Calculated properties

hybrid DFT (HSE06) predicts that Sn2Co2Sc2C (space group C2/m) has a calculated band gap of 0.0 eV.

DFT (r2SCAN) gives Pd4IrSc5 (space group P4/mmm) a calculated band gap of 0.0 eV.

hybrid DFT (HSE06) gives BaSeS3 (space group Pnma) a calculated band gap of 2.3 eV.

hybrid DFT (HSE06) predicts that BiSbBr6 (space group C2) has a calculated band gap of 3.0 eV.

r2SCAN+U predicts that Tutton salt K2Ni(SeO4)2·6H2O has a calculated band gap of 4.3 eV.

hybrid DFT (HSE06) gives CaHPO4 (space group P1) a calculated band gap of 7.4 eV.

hybrid DFT (HSE06) gives Rb2BeCl4 (space group P21/m) a calculated band gap of 6.8 eV.

hybrid DFT (HSE06) gives Y4CTe3 (space group Cmmm) a calculated band gap of 0.0 eV.

hybrid DFT (HSE06) gives Al2Ga2GeO8 (space group C2/m) a calculated band gap of 5.1 eV.

DFT (r2SCAN) predicts that Cu4PtCa (space group P-6m2) has a calculated band gap of 0.0 eV.

hybrid DFT (HSE06) gives SnSc6Te5 (space group C2/m) a calculated band gap of 0.0 eV.

hybrid DFT (HSE06) gives PaMn2Tl3S6 (space group C2/m) a calculated band gap of 1.9 eV.